DFT results

* hexagonal NbMoS2Se2 (space group P-6m2, hexagonal), +3% (0001) biaxial strain: GFN1-xTB (tight binding) volume 18.6 Å3/atom